Simulation summary

When amorphous SiO2-Nb2O5-GeO2 (31 mol% GeO2 and 19 mol% Nb2O5, balance SiO2) is calculated with r2SCAN+rVV10 (remark: a learned potential made the glass; the cells have voids), the mass per unit volume is 3.24 g/cm^3.
When amorphous Si0.51Al0.23B0.16Ca0.1O1.06N0.43 is calculated with r2SCAN with HSE06's shift (remark: a learned potential made the glass), the calculated Tauc gap energy ET is 5.242 eV and the index of refraction at 633 nm is 1.691.